First-principles data

crystal & space group & method & excess enthalpy over a mechanical mixture of F-43m ZnS and F-43m BeS [meV atom⁻¹] \\
\hline
BeS2Zn & #115 & PBE & 35.45 \\